RPBE//r2SCAN+rVV10 predicts that the reaction SiH2CH3* + H* → SiH2* + CH4(g) (elimination from an adsorbed fragment; the group's CH3 leaves with the other site's H) at two bonded surface atoms (Ge-SiH2CH3 and Ge-H) on H-terminated Ge(110) except at the reaction site (cell cross-section 1.36 nm² parallel to the surface) (remark: not checked against measurements; other bonds change too) has a reverse barrier height with respect to the products in their adsorbed state of 1.59 eV.

DFT-HSE06 gives a Si dangling bond (backed by three Si) near the interface of Al2O3 on Si(001) (0.9 Å into the Si from interface 1, the upper (001) face of Si against Al2O3, total charge 0, reaction: Si-H + NH3 → Si-NH2 + H2) (remark: one path at one site in one model; an end point may not be fully relaxed; more than one step, with one saddle converged; not checked against measurements) a reverse activation energy of 1.53 eV.

rev-vdW-DF2//r2SCAN+rVV10 predicts that the reaction Ga(C2H5)3(g) + H* → Ga(C2H5)2* + C2H6(g) (exchange with a surface group; the molecule's C atom bonds to the surface group's H atom, and the rest of the molecule stays on the surface) at a surface N adatom on H-covered AlN(0001)-2×2 with N adatoms (1.00 nm² cell) (remark: not checked against measurements; a higher saddle may lie on the way; a lower path may exist; the saddle covers only a later part of the step; the saddle covers only part of the step) has a reverse barrier height with respect to the products in their adsorbed state of 0.76 eV.

RPBE//r2SCAN+rVV10 predicts that the reaction NH3(g) → NH2* + H* (dissociative adsorption; NH2 goes to the Ga atom and H to the N atom) at two bonded surface atoms (bare Ga and bare N) on clean GaN(10-10), strained by −1.5% in its plane (1.28 nm² cell) (remark: r2SCAN+rVV10 missed its lab check on barriers; a state may be no true minimum) has a reverse activation energy of 1.15 eV.

HISS gives three-coordinated Si bonded to one Ge, one O and one Si near the interface of HfO₂/SiO₂ on Si₀.₅Ge₀.₅(001) biaxially strained to Si (0.7 Å into the Si0.5Ge0.5 from interface 1, the upper (001) face of Si0.5Ge0.5 against SiO2, total charge +1, reaction: Si-H → bare Si + H in a nearby bond) (remark: one path at one site in one model; the same calculation in HSE06 missed its lab check) a reverse activation energy of 0.94 eV.

RPBE//r2SCAN+rVV10 gives the etch step *ZrF4 + HCl(g) → *ZrF4-Cl + H (on 1 O), where Cl is shared with Zr (HCl splitting its H-Cl bond) on fluorinated m-ZrO₂(1̄11) at 18.0 F/nm² (initial-state d(Zr–O) = 1.97, 1.99, 2.24 Å, d(Zr–F) = 2.02, 2.07, 2.16, 2.36 Å, 1.33 nm² surface cell) (remark: not checked against measurements; a lower path may exist; the product is barely a minimum; the saddle may be that of another motion; the surface is metastable, as it has a lower form) a reverse activation energy of -0.01 eV.

DFT-HSE06 gives a normal Si-Si bond near the SiO₂/Si₀.₂₅Ge₀.₇₅(001) interface (relaxed Si₀.₂₅Ge₀.₇₅) (0.7 Å into the Si0.25Ge0.75 from interface 2, total charge 0, reaction: Si-Si + NH3 → Si-NH2 + H-Si) (remark: one path at one site in one model; an end point may not be fully relaxed; more than one step, with one saddle converged; not checked against measurements) a reverse activation energy of 2.13 eV.

RPBE//r2SCAN+rVV10 predicts that the etch step (*N)2(*NH)Ge(NH2) + HCl(g) → (*N)2(*NH)GeCl + NH3(g) (HCl replacing NH2; Ge in place of the reacting Si atom) on (0001) surface of β-Si₃N₄ terminated by NH₂ (6.0 nm⁻²) and NH (6.0 nm⁻²) (computational cell spanning 1.50 nm² in the surface plane) (remark: r2SCAN+rVV10 missed its lab check on barriers; a higher saddle may lie on the way; the saddle covers only a later part of the step; the saddle covers only part of the step) has an energy barrier for the back reaction from the adsorbed product complex of 1.42 eV.

rev-vdW-DF2//r2SCAN+rVV10 gives the reaction Mg (adatom) + Ga (top layer) → Mg (top layer) + Ga (adatom) (an adatom's exchange into the top layer) on clean GaP(110) (1.25 nm² cell) (remark: not checked against measurements) a reverse activation energy of 1.09 eV.

ωB97M-V//r2SCAN+rVV10 with a CCSD(T) cluster correction gives the etch step (*O)2Si(OH)2 + HCl(g) + H2O(g) → (*O)2SiCl(OH) + H2O(g) + H2O(g) (HCl replacing OH, with H2O as the proton's relay) on hydroxylated (0001) surface of α-quartz SiO₂ with 9.7 geminal silanol groups nm⁻² (simulation cell with a 1.44 nm² cross-section parallel to the surface) (remark: r2SCAN+rVV10 missed its lab check on barriers; a higher saddle may lie on the way; the saddle covers only a later part of the step; the saddle covers only part of the step) an energy barrier of the back reaction from the adsorbed products of 0.58 eV.

RPBE//r2SCAN+rVV10 predicts that the etch step SF4(g) → F (on 2 Zn) + SF3 (on 1 O) (SF4 breaking its S-F bond) on bare wz-ZnO(101̄0) slab (computational cell spanning 1.34 nm² in the surface plane) (remark: not checked against measurements; a barrierless path may exist; the path starts from an adduct; the saddle covers only a later part of the step; the saddle covers only part of the step) has a reverse activation energy of 0.06 eV.

HSE06-D3(BJ)//r2SCAN+rVV10 gives the reaction B (adatom) + Si (top layer) → B (top layer) + Si (adatom) (an adatom's exchange into the top layer) on clean Si₀.₅Ge₀.₅(001)-(2×1) surface, pseudomorphically strained to Si (−2.0% strain) (cell cross-section 2.36 nm² parallel to the surface) (remark: not checked against measurements; its electronic state is in doubt; one random arrangement of the alloy) an E_a,rev (largest minimum-to-saddle rise) of 1.23 eV.